Simulation summary

Calculations on the recoil ejection of Al from the surface of α-Al2O3(0001) fluorinated with 5.1 nm⁻² terminal F and 5.1 nm⁻² bridging F (θ = 0° kick along the outward normal to Al, 24.94 eV, anchored by 5 Al-O and 1 Al-F bonds, 3.24 Å below the highest atom, 1.37 nm² cell, 0 K, single trajectory) with r2SCAN molecular dynamics yield a spin moment inside the atomic spheres of the aluminum at 4.1 fs of 0.00 Bohr magnetons, a spin moment inside the atomic spheres of the aluminum at 8.49 fs of 0.00 Bohr magnetons, a spin moment inside the atomic spheres of the aluminum at 12.35 fs of 0.00 Bohr magnetons, a spin moment inside the atomic spheres of the aluminum at 17.22 fs of 0.00 Bohr magnetons, a spin moment inside the atomic spheres of the aluminum at 21.62 fs of 0.00 Bohr magnetons and a spin moment inside the atomic spheres of the aluminum at 27.46 fs of 0.31 Bohr magnetons. With r2SCAN molecular dynamics, we obtain for the recoil ejection of Al from the surface of clean (110) surface of aluminum (Al given 5.462 eV along the outward surface normal, 11 Al-Al bonds to the rest of the surface, Δz = 1.28 Å below the highest atom, 0.90 nm² cell, 0 K, single run) a spin moment inside the atomic spheres of the aluminum at 65.33 fs of 0.00 Bohr magnetons, a spin moment inside the atomic spheres of the aluminum at 75.57 fs of 0.00 Bohr magnetons, a spin moment inside the atomic spheres of the aluminum at 89.58 fs of 0.00 Bohr magnetons, a spin moment inside the atomic spheres of the aluminum at 106.39 fs of 0.00 Bohr magnetons and a spin moment inside the atomic spheres of the aluminum at 123.64 fs of 0.00 Bohr magnetons.